Simulation summary

Crystal	Space group	System	Theory	Remark	Result
Fe$_2$O$_5$Y$_2$	No. 84	-	PBEsol	-	calculated E$_g$ 0.00 eV
HfCoCu4	F-43m	-	r2SCAN	doubtful	ΔH$_f$ -0.08 eV atom⁻¹
NiAl4	I4/m	+2.4% biaxial strain in the (001) plane, other dimensions held	r2SCAN	-	mean nearest-neighbor separation 2.706 angstrom; shortest Al nearest-neighbour distance 2.700 angstrom; maximum distance from Al to its first-shell neighbors 2.884 angstrom
S$_2$Se$_2$Te$_2$W$_3$	No. 156	pressurized to 1 GPa	PET-OMat-S+D3(BJ) (machine-learned potential)	-	V/N 20.6 Å³/atom
MoVS2Se2	P-6m2	-	r2SCAN+D3(BJ)	-	B$_0$ 49 GPa
Ni$_5$Sn	No. 65	ε$_{biax}$ = +3% in the (001) plane	PBEsol	-	DOS near E$_F$ (about ±0.2 eV) 1.443 states/eV per atom; E$_{strained}$ − E$_{unstrained}$ 11.56 meV atom⁻¹; mean biaxial stress (tension positive) 4.984 GPa
IrIn2	Fm-3m	-	MACE-MPA-0 (machine-learned potential)	-	V/N 21.9 Å³/atom
Ni$_2$Si$_2$Zr	No. 139	[100]–[001] shear strain: +6.75%	MACE-MPA-0 (machine-learned potential)	-	E$_{strained}$ − E$_{unstrained}$ 19.54 meV atom⁻¹; shear stress σ$_s$ 6.661 GPa
In5AlP5Sb	Pmm2	-	r2SCAN	-	m$_e$* 0.08 m₀
GeInP	No. 160	-	PET-OMat-S (machine-learned potential)	-	elastic stiffness c44 11.26 GPa; ν (Hill average) 0.268; longitudinal sound velocity v$_l$ (polycrystalline) 3.313 km/s; transverse sound velocity v$_t$ of the polycrystalline aggregate 1.867 km/s; Debye temperature from elastic constants 215.0 K
ordered Mg$_{0.2}$Cd$_{0.8}$S$_{0.2}$Te$_{0.8}$	No. 119	-	r2SCAN	-	V/N 32.8 Å³/atom
B$_4$CCl$_6$O	No. 160	[0001]–[11$\bar{2}$0] shear strain: +4.5%	rVV10	-	E$_{strained}$ − E$_{unstrained}$ 0.580 meV atom⁻¹; shear stress σ$_s$ 0.198 GPa
Cs2TlI3	Immm	-	PBEsol	-	V/N 50.3 Å³/atom
CoIr$_9$Ru$_2$	No. 123	ε$_{biax}$ = -0.5% in the (100) plane	optPBE-vdW	doubtful	largest atomic spin magnetic moment 0.443 Bohr magnetons
Mg$_4$O$_7$Zn$_3$	No. 166	R$\bar{3}$m ordering, 29% unlike pairs	MACE-MPA-0+D3(BJ) (machine-learned potential)	-	V/N 9.6 Å³/atom
Al$_6$CuRh$_5$	No. 65	-	HSE06	-	V/N 13.1 Å³/atom